Within r²SCAN+U, Cu20CrO12(AsO4)7 in P1 (remark: the magnetic order is undecided) is found to have a net moment of 0.0 μB per atom.
Sr3SbAs in P21/c was studied in r²SCAN+rVV10, where its net moment equals 0.0 μB per atom.
HoNi4Zn8 in I4/mmm was studied in r2SCAN (remark: 4f moments left out), where its net moment equals 0.0 μB per atom.
Within HSE06, CuGa(SO4)2 in C2/m is found to have a net moment of 0.0 μB per atom.
Na2HfSi2O7 in P-1 was studied in r²SCAN+rVV10, where its net moment equals 0.0 μB per atom.
HoAgTe2 in P-421m was studied in r2SCAN (remark: 4f moments left out), where its net moment equals 0.0 μB per atom.
Ba2HfTiO6 in Fm-3m was studied in HSE06, where its net moment equals 0.0 μB per atom.
Cu3MgFe2O8 in C2/m was studied in r²SCAN+U, where its net moment equals 0.4 μB per atom.
Within r2SCAN, Mg3PuN4 in P2/c is found to have a net moment of 0.0 μB per atom.
Within r2SCAN, SrMg5Cu2 in Immm is found to have a net moment of 0.0 μB per atom.
Within r2SCAN, KMg2Cd2As3 in R-3m is found to have a net moment of 0.0 μB per atom.
Within r²SCAN+rVV10, Tb6HgSe4 in Cmcm (remark: 4f moments left out) is found to have a net moment of 0.0 μB per atom.
Within PBEsol, Sc5GeTe4 in I4/m is found to have a net moment of 0.0 μB per atom.
Within r²SCAN+rVV10, Rb2AgNbTe4 in Fddd is found to have a net moment of 0.0 μB per atom.
BaNd2NiO5 in Immm was studied in r²SCAN+U (remark: 4f moments left out), where its net moment equals 0.0 μB per atom.
Within r2SCAN, Zr2Tc3Si4 in P21/c is found to have a net moment of 0.0 μB per atom.